DFT results

Formula  Symmetry  System  observed  Method  Remark  Result
HfPt2Au  I4/mmm  ε_biax = -1% in the (001) plane  -  DFT-HSE06  -  density of states within about 0.2 eV of the Fermi energy 0.243 states/eV per atom; average Fermi velocity 8.163 10⁵ m/s; strain energy E_s 2.880 meV atom⁻¹; average in-plane stress (σ_xx + σ_yy)/2 (tensile > 0) -3.095 GPa
Mg2Al2S2Se3  P-3m1  -  -  rVV10  -  mean atomic volume 22.7 Å³ per atom
LuGaSe2  Pm  -  -  DFT-PBEsol  -  calculated bandgap energy 0.18 eV
Ir2PdGa3  P4/mmm  -  -  PET-OMat-S (machine-learned potential)  -  enthalpy of formation -0.44 eV per atom
Mg2CdZnO4  P3m1  -  -  PBEsol+U  -  calculated bandgap energy 0.95 eV
In2Ga2Sb3As  P3m1  +1.5% biaxial strain in the (0001) plane  -  DFT-r2SCAN  -  calculated bandgap energy 0.00 eV
BaAuO4  P-1  with the lattice vectors of BaCuO4  -  DFT-r2SCAN  -  lowest zone-centre optic mode frequency (negative when imaginary) 70.76 cm⁻¹
Li4RaSb2  R-3m  ε_biax = +1% in the (0001) plane  -  PET-MAD-S 1.6 (machine-learned potential)  -  strain energy E_s 1.078 meV atom⁻¹; average in-plane stress (σ_xx + σ_yy)/2 (tensile > 0) 0.658 GPa
HfCoZn  Cmcm  ε_[100] = +0.75%, uniaxial  -  DFT-HSE06  without LO-TO splitting  highest phonon wavenumber at q = 0 (without LO–TO splitting) 264 cm⁻¹
Cu2InGaO4  C2/m  -  -  DFT-PBEsol  doubtful  directionally averaged hole effective mass (harmonic mean) 2.820 mₑ
AuCuCoSn  P3m1  P = 5 GPa  -  DFT-PBEsol  -  calculated bandgap energy 0.00 eV
Sr2TaNO3  Cmcm  -  -  DFT-HSE06  -  calculated smallest direct gap 2.017 eV
CoC2N2S2  C2/m  at 0.5 GPa  -  r2SCAN+rVV10  -  magnetic moment 0.43 μ_B/atom
TiZnGa2  C2/m  -  -  SOGGA11  -  density of states within about 0.4 eV of the Fermi energy 0.356 states/eV per atom
LiSrAs  P4/nmm  with the lattice vectors of LiSrP  -  DFT-r2SCAN  -  ⟨d_NN⟩ 2.791 angstrom; average As-site bond length (4 nearest neighbors) 2.638 angstrom
Cs4AgI3  Cmmm  -  -  DFT-HSE06  -  mean atomic volume 59.8 Å³ per atom
Tl3BiSe4  I4/mmm  -  -  DFT-PBEsol  -  enthalpy of formation -0.30 eV per atom
Ge5Si2C  P3m1  -  -  GFN1-xTB (tight binding)  without LO-TO splitting  highest phonon wavenumber at q = 0 (without LO–TO splitting) 693 cm⁻¹
HfTa2Nb3N6  P-6m2  -  -  DFT-PBEsol  without LO-TO splitting  highest phonon wavenumber at q = 0 (without LO–TO splitting) 663 cm⁻¹
ZnCdP4  Pc  +4.5% shear strain between [010] and [001]  -  MS1  -  strain energy E_s 5.811 meV atom⁻¹; shear stress component 1.830 GPa
InGaB2N4  I-42m  -  -  DFT-r2SCAN  -  lowest zone-centre optic mode frequency (negative when imaginary) 209.9 cm⁻¹; isotropic average of the lattice thermal conductivity tensor at 300 K 27.47 W/m-K; phonon thermal conductivity κ_ph in the plane normal to c at 300 K 27.04 W/m-K; c-axis lattice thermal conductivity at 300 K 28.32 W/m-K; isotropic average of the lattice thermal conductivity tensor at 300 K in the absence of isotopic disorder 27.80 W/m-K
GeO2  Ima2  -  GeO2 (rutile, P42/mnm): highest zone-centre phonon 870 cm⁻¹ (B2g Raman)  DFT-PBEsol  without LO-TO splitting  highest phonon wavenumber at q = 0 (without LO–TO splitting) 960 cm⁻¹
HfSn2GeO8  C2/m  -  -  HSE06+BSE  -  real part of the complex refractive index at 589 nm with excitonic effects 2.062
Y2Pt6B  Fm-3m  -  -  DFT-r2SCAN  -  calculated bandgap energy 0.00 eV